Rb2CaHfSe4 [C2/m], uniaxial [100] strain of +2.4%
functional: GGA-PBEsol
strain energy: 2.825 meV/atom
tension-positive uniaxial stress: 1.367 GPa

Mg4SSe3 [Pm], uniaxial ε_[001] = -3.6%, ε_⊥ = 0
functional: GGA-PBEsol
strain energy: 7.656 meV/atom
tension-positive uniaxial stress: -2.676 GPa

Mg4Ge2SnSiN8 [P1], +1.5% shear strain between [001] and [100]
functional: GGA-PBE
strain energy: 0.746 meV/atom
shearing stress: 1.304 GPa

α-CsCl [Pm-3m], under biaxial strain of +1% in the (111) plane
functional: revPBE+D3
strain energy: 0.839 meV/atom
direction-averaged in-plane stress σ_ip (positive for tension): 0.334 GPa

K2SnTe3 [Cmce], (010) biaxial strain, ε_∥ = -2.25%, ε_⊥ = 0
functional: PBE+D3
strain energy: 5.051 meV/atom
direction-averaged in-plane stress σ_ip (positive for tension): -1.055 GPa

In2GaAlO6 [P-6m2], -1.5% biaxial strain in the (0001) plane
functional: MACE-MPA-0 (machine-learned potential)
strain energy: 5.032 meV/atom
direction-averaged in-plane stress σ_ip (positive for tension): -4.762 GPa

cubic CdF2, under biaxial strain of -3.6% in the (001) plane
functional: r²SCAN+D4
strain energy: 22.82 meV/atom
direction-averaged in-plane stress σ_ip (positive for tension): -8.048 GPa

Si7C3 [R3m], (0001) biaxial strain, ε_∥ = +1.5%, ε_⊥ = 0
functional: BLYP
remark: doubtful
strain energy: 4.118 meV/atom

RuNiGe2 [P4/mmm], +1.5% biaxial strain in the (001) plane
functional: SevenNet-0 (machine-learned potential)
strain energy: 1.563 meV/atom
direction-averaged in-plane stress σ_ip (positive for tension): 1.109 GPa

Ti2CuAl [Cmmm], +3.6% uniaxial strain along [100], other dimensions held
functional: PET-OMat-S (machine-learned potential)
strain energy: 7.614 meV/atom
tension-positive uniaxial stress: 4.250 GPa

Hf2ZrNb2N5 [I4mm], under biaxial strain of +1.6% in the (100) plane
functional: PET-MAD-S 1.6 (machine-learned potential)
strain energy: 7.574 meV/atom
direction-averaged in-plane stress σ_ip (positive for tension): 6.526 GPa

CaIrO3 [Cmcm], +1% biaxial strain in the (001) plane, other dimensions held
functional: PET-OMat-S (machine-learned potential)
strain energy: 2.817 meV/atom
direction-averaged in-plane stress σ_ip (positive for tension): 3.765 GPa

L12 Pt3In, under biaxial strain of +0.8% in the (111) plane
functional: r²SCAN
remark: doubtful: it includes the strain energy of another functional's geometry
strain energy: -1.517 meV/atom

SrAl2ZrO6 [Imm2], (001) biaxial strain, ε_∥ = +1.6%, ε_⊥ = 0
functional: rigid-ion Morse (force field)
strain energy: 6.305 meV/atom
direction-averaged in-plane stress σ_ip (positive for tension): 5.771 GPa

Sc2ZnPb [P4/mmm], uniaxial [100] strain of +4.5%
functional: PET-OMat-S (machine-learned potential)
strain energy: 1.246 meV/atom
tension-positive uniaxial stress: 0.066 GPa

hexagonal La2O3, under biaxial strain of +1% in the (0001) plane
functional: PET-OMat-S (machine-learned potential)
strain energy: 2.141 meV/atom
direction-averaged in-plane stress σ_ip (positive for tension): 2.032 GPa